Simulation summary

SCAN run on VSiP (P4/nmm) finished: average volume per atom = 13.2 Å^3/atom